Calculated properties

Within HSE06, the (010) surface of Cd₃HgSeTe₃ in Cm, No. 8 (film thickness 6.8 Å) is found to have a mean NN distance of 2.711 Å, a film thickness (nucleus to nucleus) of 5.012 Å and a closest atom–atom distance of 2.598 Å.
A neutral Te-on-Se antisite (Te_Se) (site 1 of 4) in GaAlTeSe in P3m1, No. 156 (48-atom supercell, referenced to the pure elements) was studied in vdW-DF3-opt2, where its formation enthalpy equals 0.39 eV.
The (001) surface of Th-Pt compound ThPt₂ in I4/mmm, No. 139 (film thickness 7.2 Å) was studied in SOGGA, where its D(E) averaged from about 0.2 eV below to about 0.2 eV above E_F equals 0.347 states/eV per atom.
Within PBEsol, Na₄MgSiGeSe₆ in P1, No. 1 is found to have an effective mass of electrons of 0.67 m0.
A film, in (0001) orientation, of Ta-Rh compound TaRh₃ (approx. thickness 11 Å, Ni instead of the outermost Rh) was studied in HSE12s, where its electron work function equals 4.63 eV.
Within HSE06, the (110) surface of copper gallium germanide CuGaGe in F-43m, No. 216 (film thickness 8.2 Å) (remark: doubtful: it includes the strain energy of another functional's geometry) is found to have a surface energy of 0.68 J/m².
Within r²SCAN+D3(BJ), SbSe₂ in P-3m1, No. 164 is found to have a D(E) averaged from about 0.2 eV below to about 0.2 eV above E_F of 0.537 states/eV per atom and a ⟨v_F⟩ of 4.745 10⁵ m/s.
Within r²SCAN+rVV10, Tl₂SnF₂Cl₄ in C2/m, No. 12 is found to have a volume of 24.2 Å³ per atom.